Simulation summary

As1 Cd1 Sb1 Sn1 (R3m, No. 160), (11-20) facet, film 6.7 angstroms in thickness
functional: r²SCAN+SOC
work function: 4.97 eV

BaAl4Se7 (Pc), neutral Se interstitial, 24-atom cell, from the pure elements
functional: vdW-DF-C09
remark: doubtful: it includes the strain energy of another functional's geometry
formation energy: 1.29 eV

Al4 S1 Se2 Te1 (P3m1, No. 156), I_S, substitution level 1/4
functional: rev-vdW-DF2
remark: doubtful: the cell, or its vacuum, may be too small for this result
substitution energy: 1.42 eV

MgZnSe2 (Cm), neutral Se vacancy (site 5 of 8), 32-atom cell
functional: HSE06 hybrid DFT
theoretical widest gap near the Fermi level: 2.676 eV
theoretical gap between filled and empty levels: 2.676 eV

C2 Hf1 Se2 Ti3 (P3m1, No. 156), B_C (next to 3 Hf and 3 Ti), substitution level 1/8
functional: r2SCAN meta-GGA
lattice constant a: 3.324 Å
lattice constant c: 11.84 Å
mean distance from the doped site to its 6 nearest neighbours: 2.270 Å
change in volume per atom: 0.660 %

Fe3Si (Fm-3m), Cu substituting for Si, 25% Cu
functional: PBEsol+DMFT
largest lasting moment of a d shell in the paramagnet: 2.292 μB
largest instantaneous moment of a d shell: 2.581 μB

Au3 Ba4 Zn1 (Pmm2, No. 25)
functional: DFT (PBEsol)
density of states within about 0.4 eV of the Fermi level: 0.743 states/eV per atom

Al1 In3 N5 Sc1 (Imm2, No. 44), (100) facet, film 6.9 angstroms in thickness
functional: r2SCAN meta-GGA
mean distance to the nearest neighbour: 2.029 Å
distance between the film's outermost nuclei: 6.518 Å
shortest distance between two atoms: 1.857 Å

Ag4Cu3Al (R3m), (11-20) surface, 4.2 Å film
functional: SG4
density of states within about 0.2 eV of the Fermi level: 0.445 states/eV per atom

alpha′-Ag3In (Pm-3m), Hg substituting for In, 1 in 8
functional: HSE06 hybrid DFT
remark: doubtful
density of states within about 0.4 eV of the Fermi level: 0.274 states/eV per atom

MoGaO4 (I41md)
functional: PET-OMat-S (machine-learned potential)
volume: 11.0 Å³ per atom

Fe3 Ge1 Te2 (P6_3/mmc, No. 194), neutral Te_i, 36-atom supercell
functional: r²SCAN+D3(BJ)
density of states within about 0.4 eV of the Fermi level: 0.473 states/eV per atom
spin polarisation near the Fermi level: -9.04 %
net spin moment of the cell: 42.73 μB
largest spin moment on one atom: 2.888 μB

4H-SnS2 (P63mc), Cr substituting for Sn, 1 in 8
functional: PET-OMat-S (machine-learned potential)
remark: doubtful: it includes the strain energy of another functional's geometry
substitution energy: 0.04 eV

BaRu2O8 (C2/m), (110) surface, 9.4 Å film
functional: HSE06 hybrid DFT
remark: doubtful: it includes the strain energy of another functional's geometry
surface energy: 0.00 J/m²

Cl6 Sn1 Zr1 (R-3, No. 148), Sb_Sn, substitution level 1/4
functional: HISS
net spin moment of the cell: 1 μB
largest spin moment on one atom: 0.474 μB

B1 K1 O2 (R-3c, No. 167)
functional: HSEsol
theoretical widest gap near the Fermi level: 5.731 eV
theoretical gap between filled and empty levels: 5.731 eV

S2 Ta1 (R-3m, No. 166), F_S (site 1 of 2), substitution level 1/16
functional: rVV10
substitution energy: -1.83 eV

Mo8 Nb1 Ta2 (C2/m, No. 12), (001) facet, film 6.8 angstroms in thickness
functional: r2SCAN meta-GGA
mean distance to the nearest neighbour: 2.596 Å
distance between the film's outermost nuclei: 5.847 Å
shortest distance between two atoms: 2.485 Å

Co1 Fe3 Mn1 Ni1 (P4mm, No. 99), (110) facet, film 6.9 angstroms in thickness
functional: HSE06 hybrid DFT
magnetic moment: 2.57 μB per atom

Bi4Sb2Se4Te5 (Cm), sheet, 2 layers
functional: TASK
remark: doubtful
electron affinity: 4.03 eV

O5 V1 Y2 (C2/c, No. 15), S_O (site 2 of 5), substitution level 1/20
functional: HSE06 hybrid DFT
lattice constant a: 14.95 Å
lattice constant b: 7.020 Å
lattice constant c: 10.44 Å
mean distance from the doped site to its nearest neighbour: 2.202 Å
change in volume per atom: 3.264 %

Al2 Se3 (I4_1md, No. 109)
functional: HSE06 hybrid DFT
theoretical widest gap near the Fermi level: 3.518 eV
theoretical gap between filled and empty levels: 3.518 eV
observed: Al2 Se3 (wurtzite, P63mc): band gap = 3.1 eV (298 K)

Al4 C6 Hf2 Zr1 (R-3m, No. 166)
functional: r²SCAN+SOC
density of states within about 0.4 eV of the Fermi level: 0.119 states/eV per atom

wollastonite-type CaGeO3, Cd_Ge (site 2 of 3), substitution level 1/6
functional: HSE06 hybrid DFT
substitution energy: 6.94 eV

Ag1 Pd2 V1 (Cmmm, No. 65)
functional: PET-MAD-S 1.6 (machine-learned potential)
volume: 15.1 Å³ per atom

Al5 Co1 Ni2 Ru2 (P4mm, No. 99), neutral Va_Co, relative to the pure elements, supercell of 40 atoms
functional: DFT (PBEsol)
formation energy: 1.46 eV

C1 Nb2 Sb1 (R-3m, No. 166), neutral Va_Sb, 28-atom supercell
functional: MN12-L
density of states within about 0.4 eV of the Fermi level: 0.627 states/eV per atom

O1 S2 Sb2 (Cmc2_1, No. 36), (110) facet, film 7.4 angstroms in thickness
functional: HSEsol
theoretical band gap: 2.88 eV

Hf2ZnSi (P21/m), (010) surface, 9.2 Å film
functional: PET-MAD-S 1.6 (machine-learned potential)
surface energy: 2.17 J/m²

Zr4N (Cmce), (110) surface, 11.1 Å film
functional: HSE06 hybrid DFT
remark: doubtful: it includes the strain energy of another functional's geometry
surface energy: 2.44 J/m²

Au2 Li1 Sn3 Sr3 (R32, No. 155)
functional: HSE06 hybrid DFT
theoretical band gap: 0.00 eV

Ag8 Au2 In1 (C2/m, No. 12), (001) facet, film 18.7 angstroms in thickness
functional: HISS
remark: doubtful: it includes the strain energy of another functional's geometry
surface energy: 1.07 J/m²